Calculated properties

Mg2Pd3Si (space group Cmmm)
functional: r²SCAN
unscreened Drude plasma frequency ħω_p: 6.25 eV
smallest principal value of unscreened ħω_p: 6.01 eV
lowest-energy plasmon: 16.20 eV
plasmonic figure of merit −ε′/ε″ at 633 nm: 1.4
solar absorptance at zero transmittance: 30 %
daylight transmission at 10 nm thickness: 53 %

Ag4InZn (space group P4/mmm, no. 123)
functional: r²SCAN
unscreened Drude plasma frequency ħω_p: 8.65 eV
smallest principal value of unscreened ħω_p: 8.32 eV
plasmonic figure of merit −ε′/ε″ at 633 nm: 1.6
solar absorptance at zero transmittance: 18 %
daylight transmission at 10 nm thickness: 34 %
spectral width of the hyperbolic regime: 0.00 eV